Simulation summary

Calculations on the (001) surface of LaCuZn2 (Cmcm) (ending in Zn over LaCu) with r2SCAN yield a WF of 3.97 eV.
Calculations on the (110) face of Co4Ni (I4/m) (Co-terminated, with Co, Co and Co beneath) with r2SCAN yield a WF of 4.15 eV.
With r2SCAN, we obtain for the (011) face of Ho2FeC4 (Ibam) (C-terminated, with HoC beneath) a WF of 3.18 eV.
Calculations on the (100) face of Sr3Ir4In4 (I-43m) (terminated by 3 Sr, with 2 Ir beneath) with r2SCAN yield a WF of 2.55 eV.
With r2SCAN, we obtain for the (001) face of MnIr2 (Cm) (Mn-terminated, with Ir beneath) a WF of 4.71 eV.
Calculations on the (001) face of double perovskite La2CoIrO6 (terminated by 2 O, with CoIr beneath) with r2SCAN yield a WF of 4.92 eV.
Calculations on the (0001) face of Y2Ni12As7 (P-6) (YNi6As3-terminated, with YNi6As4 beneath) with r2SCAN yield a WF of 4.36 eV.
Calculations on the (110) face of CuInTiS4 (Imma) (Cu-terminated, with InTiS4 beneath) with r2SCAN yield a WF of 5.17 eV.
Calculations on the (111) face of C15 CaPt2 (Fd-3m) (Ca-terminated, with 3 Pt beneath) with r2SCAN yield a WF of 2.04 eV.
With r2SCAN, we obtain for the (111) face of EuAl2 (Fd-3m) (Eu-terminated, with 3 Al beneath) a WF of 1.74 eV.
Calculations on the (001) face of CaBi2RhO6 (P21/c) (terminated by half a plane of BiO, with O beneath) with r2SCAN yield a WF of 4.33 eV.
With r2SCAN, we obtain for the (001) surface of Sc5SeS4 (Immm) (ending in half a plane of ScSe over S) a WF of 2.90 eV.
With r2SCAN, we obtain for the (001) surface of La4Pd10In21 (C2/m) (ending in In over In and Pd) a WF of 3.49 eV.
Calculations on the (100) face of Y2Hf2N3 (C2/m) (terminated by half a plane of Y, with N beneath) with r2SCAN yield a WF of 1.80 eV.
Calculations on the (311) face of C15b YMgNi4 (terminated by half a plane of Ni, with Y beneath) with r2SCAN yield a WF of 3.57 eV.
With r2SCAN, we obtain for the (111) face of Sr2Ir5B4 (Fmmm) (Sr-terminated, with B beneath) a WF of 2.74 eV.